{"compound": "regular Si-Si bond with added H and OH near the interface of SiO2 on Si0.5Ge0.5(001) strained to Si", "system": "Si₀.₅Ge₀.₅ side of interface 1, d = 1.6 Å", "method": "HISS", "remark": "one site in one model; a lower structure may be missing; its depth differs with its charge; not checked against measurements", "energy of the passivation reaction with H₂ and O₂ molecules as atom reservoirs, Fermi level at the mid-gap of Si₀.₅Ge₀.₅, exothermic < 0 [eV]": -2.99, "passivation reaction energy (negative if exothermic) from H2O (Fermi level at mid-gap of Si0.5Ge0.5) [eV]": -0.23}